With DFT-r2SCAN, we obtain for an O atom (bonded to 2 In and 1 Ga; 3.12 Å from the defect) at an O vacancy holding one H (charge -1; as H on metal; the missing O was bonded to 1 Ga and 2 Zn; nearest metals Ga at 1.8 Å, Zn at 2.0 Å, Zn at 2.7 Å, Ga at 3.0 Å and Ga at 3.3 Å) in amorphous InGaZnO₄ cooled from the melt at 3 K/ps (remark: such values missed their lab check; a learned potential made the glass; metals trap two of the electrons, and in HSE06 such forms are almost never as stable as charge +1; includes a lasting rearrangement of the glass) a nuclear quadrupole coupling constant C_Q of ¹⁷O of 4.44 MHz and an electric-field-gradient (EFG) asymmetry η of 0.09.